First-principles data

Q: What does DFT (r2SCAN) give for Sc4MgFe [No. 216]?
A: The magnetisation is 0.036 T and the spin polarisation at Fermi level is -8 %.

Task: estimate the DFT (r2SCAN) result for BaSr2Ag3 [No. 123].
Answer: volume 31 Å³/atom

Task: estimate the DFT (r2SCAN) result for Ho3Co11B4 [No. 191].
Answer: volume 12 Å³/atom

Task: estimate the DFT (r2SCAN) result for CsGaTiO4 [Cm].
Answer: electron density of states mass 15 m_e, effective density of conduction states at 300 K 1.5e+21 per cm³, distance to the next conduction band 0.04 eV, hole mass 22 m_e, hole density of states mass 15 m_e and effective density of valence states at 300 K 1.5e+21 per cm³